Simulation summary

amorphous InGaZnO4 quenched at 270 K/ps, In atom (bonded to 6 O at 2.09 to 2.19 Å), defect-free, quenched sample 7 by LAK on r2SCAN geometries (remark: such values missed their lab check, which had only other elements; a learned potential made the glass; the sign means little, as η is near 1) → ¹¹⁵In quadrupolar coupling constant C_Q 138 MHz